Computed values

When Ir_2 cluster adsorbed on Mo(110) (lowest flat-lying form) is calculated with r2SCAN+rVV10, the smallest Ir-Ir separation within the cluster is 2.77 Å, the shortest bond length to surface Mo is 2.41 Å, the Σq_Bader over the cluster atoms is -1.60 e, the cluster net spin magnetic moment from Hirshfeld analysis is 0.0 μB and the energy to detach the cluster from the support with its shape held frozen (positive if bound) is 12.31 eV. We ran r2SCAN+rVV10 on a 5-atom Ir cluster on bare TaC(100) (lowest flat-lying form) and found that its smallest Ir-Ir separation within the cluster is 2.69 Å, its shortest bond length to surface C is 1.88 Å, its Σq_Bader over the cluster atoms is -2.47 e, its cluster net spin magnetic moment from Hirshfeld analysis is 0.0 μB and its energy to detach the cluster from the support with its shape held frozen (positive if bound) is 22.29 eV. We ran r2SCAN+rVV10 on iridium cluster (n = 5) on a bare monoclinic-phase HfO₂(1̄11) substrate (lowest heaped or upright form) and found that its smallest Ir-Ir separation within the cluster is 2.45 Å, its shortest bond length to surface O is 2.01 Å, its Σq_Bader over the cluster atoms is -0.06 e, its cluster net spin magnetic moment from Hirshfeld analysis is 2.7 μB and its energy to detach the cluster from the support with its shape held frozen (positive if bound) is 8.13 eV. We ran r2SCAN+rVV10 on a cluster of 5 Ir atoms on a MoSe₂ monolayer (lowest flat-lying form) and found that its smallest Ir-Ir separation within the cluster is 2.41 Å, its shortest bond length to surface Se is 2.29 Å, its Σq_Bader over the cluster atoms is -0.09 e, its cluster net spin magnetic moment from Hirshfeld analysis is 3.3 μB and its energy to detach the cluster from the support with its shape held frozen (positive if bound) is 4.29 eV. We ran r2SCAN+rVV10 on a 4-atom Ir cluster on the bare ZrN(100) surface (lowest flat-lying form) and found that its smallest Ir-Ir separation within the cluster is 2.70 Å, its shortest bond length to surface N is 1.98 Å, its Σq_Bader over the cluster atoms is -2.49 e, its cluster net spin magnetic moment from Hirshfeld analysis is 0.4 μB and its energy to detach the cluster from the support with its shape held frozen (positive if bound) is 16.87 eV. We ran DFT-PBEsol on a 6-atom Ir cluster on bare β-Mo2N(001) (lowest heaped or upright form) and found that its smallest Ir-Ir separation within the cluster is 2.40 Å, its shortest bond length to surface Mo is 2.45 Å, its Σq_Bader over the cluster atoms is -2.86 e, its cluster net spin magnetic moment from Hirshfeld analysis is 0.0 μB and its energy to detach the cluster from the support with its shape held frozen (positive if bound) is 23.85 eV. We ran r2SCAN+rVV10 on Ir_4 on β-Si₃N₄(101̄0) (4.5 NH₂ nm⁻² and 4.5 NH nm⁻²) (lowest flat-lying form) (remark: a lower flat form between the capping groups may have been missed) and found that its smallest Ir-Ir separation within the cluster is 2.41 Å, its shortest bond length to surface N is 2.21 Å, its Σq_Bader over the cluster atoms is -0.39 e, its cluster net spin magnetic moment from Hirshfeld analysis is 3.9 μB and its energy to detach the cluster from the support with its shape held frozen (positive if bound) is 5.36 eV.